Computed values

Within LAK on r2SCAN geometries, a Zn atom (bonded to 4 O; 3.26 Å from the defect) at interstitial H (charge -1; as H on metal; nearest metals Zn at 1.6 Å, In at 1.9 Å, In at 3.0 Å, Zn at 3.3 Å and Zn at 3.3 Å) in amorphous In-Ga-Zn-O (In:Ga:Zn = 2:2:1) (remark: such values missed their lab check; a learned potential made the glass; usually not the lowest form at this charge; includes a lasting rearrangement of the glass) is found to have a quadrupole coupling C_Q of ⁶⁷Zn of -27.1 MHz. Within DFT-r2SCAN, a Zn atom (bonded to 5 O; 3.89 Å from the defect) at an O vacancy (charge 0; the missing O was bonded to 1 In, 1 Ga and 2 Zn; nearest metals Zn at 1.5 Å, Ga at 2.0 Å, Zn at 2.3 Å, In at 2.9 Å and Ga at 3.3 Å) in InGaZnO₄ in the amorphous state (remark: such values missed their lab check; a learned potential made the glass) is found to have a quadrupole coupling C_Q of ⁶⁷Zn of 13.4 MHz and a field-gradient asymmetry η of 0.74. A Zn atom (bonded to 4 O; 3.47 Å from the defect) at an O vacancy holding one H (charge +1; as H on metal; the missing O was bonded to 2 In and 1 Zn; nearest metals Zn at 1.8 Å, In at 2.0 Å, In at 2.3 Å, In at 3.3 Å and Zn at 3.5 Å) in amorphous In-Ga-Zn-O (In:Ga:Zn = 2:1:3) was studied in HSE06 on r2SCAN geometries (remark: such values missed their lab check; a learned potential made the glass), where its quadrupole coupling C_Q of ⁶⁷Zn equals -15.7 MHz. Within HSE06 on r2SCAN geometries, a Zn atom (bonded to 4 O at 1.92 to 2.03 Å) in amorphous In-Ga-Zn oxide (In:Ga:Zn = 4:2:3) (defect-free, quenched sample 2) (remark: such values missed their lab check; a learned potential made the glass) is found to have a quadrupole coupling C_Q of ⁶⁷Zn of 17.6 MHz. A Zn atom (bonded to 4 O at 1.89 to 2.12 Å) in amorphous InZnO_x (In/Zn = 1/2) (quenched structure 2, no defects) was studied in LAK on r2SCAN geometries (remark: such values missed their lab check; a learned potential made the glass), where its quadrupole coupling C_Q of ⁶⁷Zn equals -27.7 MHz. Within HSE06 on r2SCAN geometries, a Zn atom (bonded to 4 O; 2.67 Å from the defect) at interstitial H (charge -1; as a hydroxyl; nearest metals In at 2.6 Å, Zn at 2.7 Å, In at 2.7 Å, In at 2.7 Å and In at 2.8 Å) in amorphous In-Ga-Zn-O (In:Ga:Zn = 2:1:2) (remark: such values missed their lab check; a learned potential made the glass; it may ionize in a larger cell; metals trap two of the electrons, and in HSE06 such forms are almost never as stable as charge +1; includes a lasting rearrangement of the glass) is found to have a quadrupole coupling C_Q of ⁶⁷Zn of -28.8 MHz. Within HSE06 on r2SCAN geometries, a Zn atom (bonded to 4 O at 1.94 to 2.08 Å) (the higher in coupling of 2 such) in amorphous In-Zn oxide (In:Zn = 1:3) (defect-free, quenched sample 4) (remark: such values missed their lab check; a learned potential made the glass) is found to have a quadrupole coupling C_Q of ⁶⁷Zn of 28.2 MHz. A Zn atom (bonded to 4 O; 3.26 Å from the defect) at an O vacancy (charge 0; the missing O was bonded to 3 In and 1 Zn; nearest metals In at 1.7 Å, In at 2.1 Å, Zn at 2.3 Å, In at 2.4 Å and Zn at 3.3 Å) in amorphous In-Ga-Zn-O (In:Ga:Zn = 4:1:1) was studied in DFT-r2SCAN (remark: such values missed their lab check; a learned potential made the glass; it may ionize in a larger cell; the sign means little, as η is near 1), where its quadrupole coupling C_Q of ⁶⁷Zn equals -15.4 MHz and its field-gradient asymmetry η equals 0.95. A Zn atom (bonded to 4 O at 1.93 to 2.02 Å) in amorphous GaZnO_x (Ga/Zn = 1/1) (quenched structure 1, no defects) was studied in LAK on r2SCAN geometries (remark: such values missed their lab check; a learned potential made the glass), where its quadrupole coupling C_Q of ⁶⁷Zn equals 15.8 MHz. Within r2SCAN with semicore states, a Zn atom (bonded to 4 O at 1.91 to 2.09 Å) in amorphous In-Ga-Zn-O (In:Ga:Zn = 1:1:2) (quenched structure 4, no defects) (remark: such values missed their lab check; a learned potential made the glass) is found to have a quadrupole coupling C_Q of ⁶⁷Zn of 27.8 MHz. Within HSE06 on r2SCAN geometries, a Zn atom (bonded to 4 O; 3.60 Å from the defect) at interstitial H (charge -1; as H on metal; nearest metals Zn at 1.6 Å, Ga at 2.4 Å, Zn at 2.8 Å, Zn at 2.9 Å and Zn at 3.0 Å) in amorphous In-Ga-Zn oxide (In:Ga:Zn = 1:3:6) (remark: such values missed their lab check; a learned potential made the glass; usually not the lowest form at this charge) is found to have a quadrupole coupling C_Q of ⁶⁷Zn of 21.4 MHz. A Zn atom (bonded to 4 O at 1.90 to 2.09 Å) in amorphous InZnO_x (In/Zn = 1/1) (quenched structure 1, no defects) was studied in LAK on r2SCAN geometries (remark: such values missed their lab check; a learned potential made the glass; the sign means little, as η is near 1), where its quadrupole coupling C_Q of ⁶⁷Zn equals -31.3 MHz.